DFT results

1. monoclinic CuScMgTe₃ [P2₁/m, no. 11]: GGA-PBEsol lowest zone-center optical phonon frequency (negative if imaginary) 27.01 cm⁻¹
2. orthorhombic CuPt₂Ir [Pmmm, no. 47]: vdW-DF-cx volume 14.1 Å3/atom
3. trigonal Ta₂Hf₂CN₃ [P3m1, no. 156]: r2SCAN meta-GGA calculated bandgap energy 0.00 eV
4. monoclinic Al₃GaAs₃Sb [Cm, no. 8]: TPSSh calculated E_g^dir 1.641 eV